DFT results

- AgAl5Se8 in P-42m, no. 111, at 300 K: r2SCAN+rVV10 median group speed of heat-carrying modes in the direction of poorest heat conduction 1.2 km s⁻¹, κ-weighted median phonon lifetime for transport along the least conductive direction 48 ps
- La3UO6Cl3 in P63/m, at 600 K: DFT-r2SCAN median group speed of heat-carrying modes in the direction of poorest heat conduction 1.5 km s⁻¹, κ-weighted median phonon lifetime for transport along the least conductive direction 3.6 ps
- layered LiCrO2 in R-3m, no. 166, at 600 K: r2SCAN+U median group speed of heat-carrying modes in the direction of poorest heat conduction 2.5 km s⁻¹, κ-weighted median phonon lifetime for transport along the least conductive direction 1.2 ps
- K2CoSe2 in Ibam, no. 72, at 300 K: r2SCAN+rVV10 median group speed of heat-carrying modes in the direction of poorest heat conduction 1.2 km s⁻¹, κ-weighted median phonon lifetime for transport along the least conductive direction 7.9 ps
- hexagonal Sb2Te in P-3m1, at 300 K: r2SCAN+rVV10 (remark: Its ground state's k-mesh showed a gap that its calculated bands lack, so these runs had an insulator's smearing and k-points, and their numbers may be far off) median group speed of heat-carrying modes in the direction of poorest heat conduction 0.68 km s⁻¹, κ-weighted median phonon lifetime for transport along the least conductive direction 11 ps
- TlCoUS3 in Cmcm, no. 63, at 300 K: DFT-r2SCAN median group speed of heat-carrying modes in the direction of poorest heat conduction 0.90 km s⁻¹, κ-weighted median phonon lifetime for transport along the least conductive direction 26 ps
- MgB2O4 in Pbcn, no. 60, at 300 K: DFT-r2SCAN median v_g (heat carriers, highest-κ direction) 5.1 km s⁻¹, median τ of heat-carrying phonons along the κ_max direction 1.2 ps
- tetragonal CaFeAsF, at 300 K: DFT-r2SCAN median group speed of heat-carrying modes in the direction of poorest heat conduction 2.0 km s⁻¹, κ-weighted median phonon lifetime for transport along the least conductive direction 19 ps